Simulation summary

BaHfWN4 [P21/m], (100) surface, 10.8 Å film
functional: r2SCAN
valence band maximum below the vacuum level: 4.87 eV